clean (001)-oriented monoclinic HfO2 surface, C atom (in C3H9Si; bonded to 3 H and Si; C-Si 1.86 Å; one of 2 alike) of reacted SiHMe3 (split into C3H9Si (on Hf and O) and H (on Hf)), θ = 0.95 nm⁻² / r2SCAN ΔSCF on r2SCAN+rVV10 geometries (remark: not checked against measurements; the surface is metastable, as it has a lower form; other products may be lower) / core-level C 1s binding-energy shift (relative to C bonded to 3 H and Si in gaseous SiHMe3) -0.28 eV / initial-state part of the C 1s shift (relative to C bonded to 3 H and Si in gaseous SiHMe3) 0.81 eV / final-state (screening) part of the C 1s shift (relative to C bonded to 3 H and Si in gaseous SiHMe3) -1.09 eV
gas-phase Co(CO)2(NO)⁺ production via e⁻ + Co(CO)3(NO) → Co(CO)2(NO)⁺ + CO + 2e⁻ / CCSD(T)//ωB97X-D3(BJ) (remark: not checked against measurements; some of this molecule's thresholds have a large triples correction) / minimum energy thermochemically required for the reaction at 0 K 9.43 eV
non-polar orthorhombic (Pbcn) HfO2 with Al on 6.25% of the cation sites and H on 3.12% of the anion sites, stress-free, one quasi-random Hf30Al2O62H2 cell / HSE06 on r2SCAN+rVV10 geometries (remark: not checked against measurements) / offset of the highest occupied level from that of the polar Pca2_1 phase, aligned at the anions -0.15 eV / conduction band minimum relative to that of the polar Pca21 phase (aligned at the anions) 0.24 eV
amorphous indium gallium zinc oxide with an atomic ratio of In:Ga:Zn = 10:1:1, In atom (bonded to 6 O at 2.13 to 2.27 Å), pristine, quenched model 6 / HSE06 on r2SCAN geometries (remark: such values missed their lab check, which had only other elements; a learned potential made the glass) / C_Q (e²qQ/h) of ¹¹⁵In -135 MHz
α-cristobalite SiO2(101) slab bearing 4.9 single silanols (≡Si-OH) per square nanometer of surface, band of the umbrella of CH3 bonded to Si (3 modes per cell) at the reacting site before the step O-SiMe3* + [AlMe2(OiPr)]2 → O-Al2Me3(OiPr)2* + SiMe4 (earlier: SiMe3(NMe2) binds at O-H and loses NMe2 as HNMe2), 1.6 nm² per periodic cell / r2SCAN+rVV10 (remark: not checked against measurements) / infrared intensity per cell for polarization perpendicular to the surface 19 km/mol
amorphous indium gallium zinc oxide with an atomic ratio of In:Ga:Zn = 5:1:3, O atom (bonded to 1 Ga and 2 Zn; 3.95 Å from the defect) at two interstitial H from a split H2 (charge 0; as one H on metal and a hydroxyl; the metals nearest to either H are Zn at 1.7 Å, Zn at 2.0 Å, In at 2.5 Å, In at 2.6 Å and In at 2.6 Å) / LAK on r2SCAN geometries (remark: such values missed their lab check; a learned potential made the glass) / electric quadrupole coupling constant C_Q of the O-17 nucleus 2.98 MHz
H-decorated N dangling bond with two Si neighbours near the interface of Si3N4 on the polar surfaces of Al0.25Ga0.75N, 2.8 Å on the a-Si3N4 side of interface 1, Al0.25Ga0.75N(0001) metal face / DFT-HSE06 (remark: one site in one model; a lower structure may be missing; the defect moves or rebonds away from this site; not checked against measurements) / H binding energy (positive if bound) relative to interstitial H 5.7 Å into amorphous Si3N4, Fermi level at the CBM of Al0.25Ga0.75N -0.61 eV
wurtzite gallium nitride, Be–vacancy defect pair (Be_Ga–V_Ga), total magnetic moment 1 μB for q = +1 and 0 μB for q = 0, metastable configuration at q = 0 / HISS (remark: the same atoms are lower as another defect; such barriers missed their lab check, and real ones can be far lower) / electron capture barrier E_b (classical, CCD, initial charge state q = +1) 0.41 eV / Marcus barrier for electron capture in charge state +1 0.39 eV / E_b (Marcus), hole capture, q = 0 0.64 eV
encounter complex of RhH(PF3)3 and N2H4 en route to the oxidative-addition product RhH(NH2)2(PF3)3 in the gas phase, S = 0 / ωB97X-D3(BJ) / entropy with respect to the infinitely separated reactants (298 K, 1 bar) -166.1 J/(mol K) / sum of Hirshfeld charges on the atoms of the first reactant -0.19 e
amorphous indium zinc oxide with an atomic In:Zn ratio of 1:3, nearest metal to an H on metal at an O vacancy holding one H (charge +1) / HSE06 on r2SCAN geometries (remark: such values missed their lab check; a learned potential made the glass; some sites aren't minima in HSE06; some sites include a lasting rearrangement of the glass) / mean absolute ⁶⁷Zn quadrupolar coupling constant C_Q over 20 sites where that atom is Zn 18.1 MHz / smallest absolute ⁶⁷Zn quadrupole coupling constant C_Q among 20 sites occupied by Zn 9.7 MHz / largest absolute ⁶⁷Zn quadrupole coupling constant C_Q among 20 sites occupied by Zn 40.7 MHz / 1σ scatter of absolute ⁶⁷Zn C_Q values over 20 sites occupied by Zn 6.9 MHz
amorphous indium gallium zinc oxide with an atomic ratio of In:Ga:Zn = 1:3:6, O atom (bonded to 1 In, 1 Ga and 2 Zn; to 1 In and 3 Zn without the defect; 1.72 Å from the defect) at an O vacancy (charge 0; the missing O was bonded to 2 Ga and 1 Zn; nearest metals Ga at 1.0 Å, Ga at 2.0 Å, Zn at 2.4 Å, Zn at 3.1 Å and Zn at 3.6 Å) / HSE06 on r2SCAN geometries (remark: such values missed their lab check; a learned potential made the glass) / electric quadrupole coupling constant C_Q of the O-17 nucleus 2.98 MHz
unmodified MgO (100) surface, ordered monolayer of the alcohol C8H18O (R-OH → RO* + H*, R = octyl, H* on a surface anion), 3.79 molecules per square nanometre, with 1 in the computational cell / BEEF-vdW on rev-vdW-DF2 geometries (remark: this kind of calculation missed its lab check; such changes were mostly too negative; protons moved, so the layer isn't quite the equation's product) / ΔΦ (vacuum level shift, no band bending) -0.48 eV